gaseous AsH2(SiMe3), name: (trimethylsilyl)arsine by ωB97M-V//ωB97X-D3(BJ) => cation relaxation energy (E_relaxed − E_neutral geometry) -0.76 eV
C (Fd-3m), Zr on C's site by r2SCAN with HSE06 band edges (remark: less sure for a partly filled d or f shell; the host's gap may be too narrow) => charge-state transition level (+1/0) referenced to the VBM 0.69 eV, charge-state transition level (+1/0) under the CBM 4.61 eV
gas-phase dissociative electron attachment e⁻ + InCl3(NMe3) → InCl2(NMe3) + Cl⁻ by B2GP-PLYP-D3(BJ)//ωB97X-D3(BJ) (remark: not checked against measurements) => 0 K thermochemical threshold energy 0.55 eV
amorphous HfSiO₄ network, reaction Si-O + H2 → Si-H + H-O of one molecule with one Si-O bond, a single typical 1.61 Å bond between the attacked Si (bound to 4 O) and the leaving O (bound to 2 Si, bond angle 136°) by r2SCAN on r2SCAN+rVV10 geometries (remark: the same calculation in r2SCAN+rVV10 missed its lab check on reaction energies; a learned potential made the glass; other bonds change too; the search is unsure in glasses with a metal; the attacked bond doesn't fully break) => reaction energy ΔE referenced to the isolated molecule and the bare glass, negative if favorable 1.93 eV
C-type Dy₂O₃, Taᵢ by r2SCAN with HSE06 band edges (remark: a lower state may be missing) => highest thermodynamically stable charge state 5 e, lowest stable charge state q -1 e
the reaction CCC(CH2)CO* → CH2CCC* + CO* on Ru(10-15) by harmonic transition-state theory on rev-vdW-DF2 (remark: this method missed its lab check on barriers) => 200 °C forward rate constant, log10(k/s⁻¹) 4.3, 300 °C forward rate constant, log10(k/s⁻¹) 6.0, 400 °C forward rate constant, log10(k/s⁻¹) 7.2, log10 kb (s⁻¹ per site, unit coverages) at 300 °C 1.4
a-InGaZnO₄ (low density, 4.75 g/cc), O atom (bonded to 2 In and 1 Ga at 1.81 to 2.12 Å), defect-free quenched configuration #8 by DFT-r2SCAN (remark: such values missed their lab check; a learned potential made the glass) => NQCC C_Q for ¹⁷O 4.68 MHz, EFG tensor asymmetry 0.47
bond scission of adsorbed CH₃N that gives CH₃* and N* on nickel (111) by rev-vdW-DF2 (remark: this method missed its lab check) => reaction barrier measured from the adsorbed reactant 1.65 eV
hexagonal NbRh₃ (P6₃/mmc) by r2SCAN with spin–orbit coupling + Boltzmann transport (remark: the same calculation in r2SCAN missed its lab check) => electrical resistivity due to phonon scattering at 373 K, current along a 15.0 μΩ·cm, electron-phonon resistivity at 373 K along [001] 14.0 μΩ·cm, ρph,avg at 373 K (average over directions) 14.6 μΩ·cm
splitting of surface-bound NH₂NH into surface-bound NHNH and one hydrogen adatom on the (001) face of beta-Mo₂N terminated by molybdenum and nitrogen by rev-vdW-DF2 (remark: this method missed its lab check) => reaction barrier measured from the adsorbed reactant 0.77 eV
aqueous cleavage of the Sn-O bond of Sn(CH3)(OH)2-OSn(OH)2CH3 (a cluster model of a tin-oxo resist) by H2PO4⁻, extra explicit waters: 3, etchant: 1 M, path: new group binds to the metal first by LC-ωPBE-D3(BJ)/SMD//B3LYP-D4 (remark: this method missed its lab check; includes the metal's uptake of water; the metal may hold too few waters; forms with a further bridge, which can be much lower, were left out) => ΔG(separated reactants → reactant complex) at 25 °C -18.1 kJ mol⁻¹, ΔG for forming the first intermediate, with the bond unbroken and a new non-water ligand on the metal, from the separate reactants at 25 °C -46.0 kJ mol⁻¹, G_rel of intermediate 2 after coordination of a new non-water ligand to the metal and before bond cleavage (25 °C, reference: separated reactants) -28.0 kJ mol⁻¹, G(TS3, Sn-O breaking) − ΣG(isolated reactants) at 25 °C -9.1 kJ mol⁻¹, ΔG of the product complex vs. separated reactants (25 °C) -14.6 kJ mol⁻¹
isolated neutral H–Co atom pair, unrestricted formalism, lowest electronic state obtained by scalar-relativistic r2SCAN => expectation value of S² at a separation of 0.25 Å 2.00, expectation value of S² at a separation of 0.3 Å 2.00, expectation value of S² at a separation of 0.35 Å 2.00, expectation value of S² at a separation of 0.4 Å 2.01, expectation value of S² at a separation of 0.45 Å 2.01, expectation value of S² at a separation of 0.5 Å 2.01
a-SiO₂ (4.1 OH/nm²), reaction O-H* + AlEt3 → O-AlEt2* + C2H6 (AlEt3 = triethylaluminium) at a full inhibitor layer of (dimethylamino)trimethylsilane (bound by SiMe3(NMe2) + H* → SiC3H9* + C2H7N; 2.8 per nm²), less one molecule per cell,, supercell area of 1.45 nm² by optB88-vdW//r2SCAN+rVV10 (remark: not checked against measurements; one patch of a glass that a learned potential made; the slab has a lower form) => ETS relative to the separated reactants -0.53 eV, activation energy from the adsorbed state 0.67 eV, transition-state energy difference between the inhibited and uninhibited surfaces (inhibited − uninhibited, each at its best site) 0.58 eV, ΔE_rxn (separated reactants → adsorbed products) -3.02 eV, ΔE_rxn (separated reactants → separated products) -2.59 eV
conversion of adsorbed CH₂CN and adsorbed oxygen into adsorbed CHCN and adsorbed OH on Co(0001) by rev-vdW-DF2 (remark: not checked against measurements) => ΔrE for separately adsorbed species 0.46 eV
reaction Ni(acac)2* → Ni(CH3C(O)CHC(CH2)O)(acac)* + H* on Ni/Si-terminated NiSi(111) precovered with 2.6 Si per nm², 1.54 nm² cell, acac: acetylacetonate by rev-vdW-DF2 (remark: this method missed its lab check on clean surfaces' barriers) => reaction barrier measured from the adsorbed reactant 1.21 eV, energy of the activated complex relative to the reactant in the gas phase -0.48 eV
Ga–N bond cleavage in Ga(OH)₂(H₂O)-NHGa(OH)₂(H₂O) (a cluster model of GaN) by Cl⁻ in aqueous solution, extra explicit waters: 3, etchant: 1 M, path: new group binds to the metal first by ωB97M-V/C-PCM//B3LYP-D4 (remark: this method missed its lab check; the change with temperature is unreliable; the metal has fewer neighbors than in many solids, so may react far more easily than its film; the metal may hold too few waters; ωB97M-V's barriers on metals are below measured ones; forms with a further bridge, which can be much lower, were left out) => per-bond log10 TST rate (rate in s⁻¹) for 1 M etchant at T = 80 °C 6.0
model native oxide of Cu: Cu₂O(100), bridging OH coverage 5.6 per nm², inhibitor layer of 3-hexyne (bound by hexyne + H* → C6H11*), 1.43 nm² surface unit cell, packing density 0.7 molecules/nm² by r2SCAN+rVV10 (remark: this layer may not form) => mean C-O bond length to the surface 1.38 Å, mean fragment charge (Bader) for the largest adsorbed piece of a molecule 0.54 e, μ_cell(inhibited) − μ_cell(uninhibited), positive for the positive end outward 0.05 e Å
gas-phase dissociative electron attachment e⁻ + AlMe(CF3) → AlMe + CF3⁻ by ωB97M-V//ωB97X-D3(BJ) (remark: not checked against measurements) => 0 K thermochemical threshold energy -0.03 eV
SiHCl₃_ads on tungsten (110) by rev-vdW-DF2 (remark: some starts fell apart, so it may be short-lived) => adsorption zero-point energy difference, adsorbed minus free state 0 eV, q_ads (Bader) -0.11 e, adsorbate-induced work function change, one adsorbate per 1.14 nm² -1.05 eV, highest unscaled harmonic adsorbate frequency ω_max 2212 cm^-1
monoclinic ZrO₂(1̄11), hydroxylated (4.5 bridging OH per nm²), reaction [C4H9S]* + HfCl4 → Cl* + [C4H9S]HfCl3 at a full inhibitor layer of butanethiol (bound by BuSH + OH* → C4H9S* + H2O; 3.0 per nm²), less one molecule per cell,, supercell area of 1.33 nm² by optB88-vdW//r2SCAN+rVV10 (remark: not checked against measurements) => ΔE_rxn (separated reactants → separated products) 0.66 eV
isolated neutral Pd–Au atom pair, lowest-lying state found, classical elastic scattering, repulsive part of the interaction, vs. relative kinetic energy by scalar-relativistic Hartree-Fock (remark: not checked against measurements) => MTCS at 100 eV 5.53 Å², MTCS at 300 eV 3.57 Å², MTCS at 1000 eV 2.08 Å², MTCS at 3000 eV 1.18 Å²
O vacancy with 2 added H atoms near the amorphous Al₂O₃/amorphous InGaZnO₄ interface, 0.4 Å from interface 2 on the amorphous Al₂O₃ side by DFT-HSE06 (remark: one site in one model; includes a wider rearrangement of the stack; an unsure charge correction; a lower structure may be missing; the passivant doesn't stay bonded at the defect; not checked against measurements) => E_bind(2 H) referenced to free atoms, positive for binding, at EF = EV of a-InGaZnO₄ 10.69 eV, binding energy of 2 H relative to free atoms (positive = bound), with the Fermi level at midgap of amorphous InGaZnO₄ 8.07 eV, energy required to remove 2 H as free atoms, with EF at the CBM of amorphous InGaZnO₄ 5.44 eV
gas-phase dissociative electron attachment e⁻ + Zr(MeCp)2Me → Zr(MeCp)Me⁻ + MeCp by PBE0-D3(BJ)//ωB97X-D3(BJ) (remark: not checked against measurements; a ground state's spin is unsure) => 0 K thermochemical threshold energy 4.06 eV
cyclo[C(CH₂CH₃)(SiI₂)CHCHCHCH]* on Si-terminated IrSi(011) (lattice axes b < a < c) by RPBE//rev-vdW-DF2 (remark: the same calculation in rev-vdW-DF2 missed its lab check) => formation energy (gas-phase reference states: CH₄, SiH₄, HI, H₂) 5.95 eV
bare Ru(0001) vs. methylated amorphous SiO₂ standing in for SiOCH, σ(Si-CH₃) = 2.8 nm⁻², σ(OH) = 1.4 nm⁻², initial uptake of tricarbonyl(trimethylenemethane)ruthenium after the inhibitor 3-hexyne (100 Pa; a layer with a one-molecule gap in each cell wherever it stays), p_precursor = 10 Pa by transition-state theory on rev-vdW-DF2//r2SCAN+rVV10 (no better than guessing on published processes) (remark: this method missed its lab check on sticking probabilities; first steps on ideal surfaces, not a film's selectivity; one patch of a glass that a learned potential made; the slab may have a lower form; this approach missed its lab check on selectivity; uptake on Ru(0001) is rough; uptake on SiOCH may be too low) => base-10 logarithm of the uptake rate on Ru(0001) relative to SiOCH at 150 °C -4.3
oxygen vacancy near the a-HfO₂/a-In₃GaZn₂O₈ interface, site with 3 In and 1 Zn neighbors in amorphous In₃GaZn₂O₈, 4.0 Å away from interface 1 by DFT-HSE06 (remark: one site in one model; shallow levels aren't counted; the defect moves or rebonds away from this site; a lower structure may be missing) => stable defect charge from VBM to CBM of amorphous In₃GaZn₂O₈ 2 e
MoO₂Cl₂(ads) on clean Cu(111), undissociated, 1.14 molecules/nm² by r2SCAN+rVV10 (remark: this method missed its lab check; partly dissociated, with a bond stretched by over 18%; at best metastable, as a reacted form is lower in r2SCAN+rVV10) => electronic adsorption energy ΔE_ads, exothermic negative -1.47 eV
amorphous Si₂N₂O network, reaction Si-N + HBr → Si-Br + H-N of one molecule with one Si-N bond, single bond of length 1.73 Å chosen for a low saddle-point energy, nearest neighbours 1 O and 3 N for the attacked Si and 3 Si for the leaving N, angles to the bond at the latter 93° and 156° by PBE0-D3(BJ) on r2SCAN+rVV10 geometries (remark: barely checked against measurements; a learned potential made the glass; probably about 0.2 eV too low, to judge by coupled cluster on molecules; the highest of 2 saddles; the attacked bond doesn't fully break; a higher saddle may lie on the way) => transition-state energy relative to the gas-phase molecule and pristine glass 0.88 eV, Ea (from the molecule's lowest state next to the bond) 0.44 eV
acidic Si–C hydrolysis (cluster: Si(CH₃)₃-CH₃, model for: low-k SiCOH, etchant: aq. H₃O⁺), 3 additional explicit water molecules, 1 M etchant, dissociative pathway by LC-ωPBE-D3(BJ)/SMD//B3LYP-D4 (remark: this method missed its lab check; the change with temperature is unreliable; probably too high, as the hydronium must stay beside the bond) => per-bond log10 TST rate (rate in s⁻¹) for 1 M etchant at T = 80 °C -11.6, per-bond log10 TST rate (rate in s⁻¹) for 1 M etchant at T = 160 °C -8.6
substitutional Hf_Zr defect at the (010) 180° domain wall of Pca2_1 ZrO₂, Pbca-like wall, tetragonal mode reversed, polar layers in registry, charge state 0, defect at (0, 0, 0) in the nonpolar parent cell, one defect per 54 Å² of wall, wall motion with O passing through the cation plane by LDA on r2SCAN+rVV10 geometries (remark: not checked against measurements) => barrier to the wall stepping through the defect in the more favourable direction 0.732 eV, harder-direction activation barrier for a domain-wall step across the defect 0.739 eV, overall activation energy for the domain wall to cross the defect, easier direction 0.734 eV, highest overall energy barrier for domain-wall motion past the defect in the harder direction 0.739 eV, ΔE‡ for motion of the undefected domain wall, same area of wall 0.690 eV
gaseous WClBr4⁻, triplet, anion of: tetrabromochlorotungsten by ωB97M-V//ωB97X-D3(BJ) (remark: the singlet is spin-contaminated, so the true gap is probably about twice this) => ΔE(triplet → singlet) excluding zero-point energy 0.34 eV
aqueous conversion of [Ru(C2H7NO)2(H2O)2]³⁺ (octahedral, doublet, ligand bound by 2 alcohol OH and 2 amine N, protonated at coordinated alcohol O ×2) to [Ru(C2H7NO)2(H2O)3]³⁺ (octahedral, doublet, ligand bound by 1 alcohol OH and 2 amine N, protonated at alcohol O and coordinated alcohol O), balanced by liquid water; ligand, in any protonation state: ethanolamine by ωB97M-V/SMD//B3LYP-D4 with 12 explicit outer waters and a learned potential's vibrations (remark: not checked against measurements; unsure by about 10 kJ/mol; a structure keeps a stray imaginary mode) => standard Gibbs free energy change at 25 °C 37.0 kJ mol⁻¹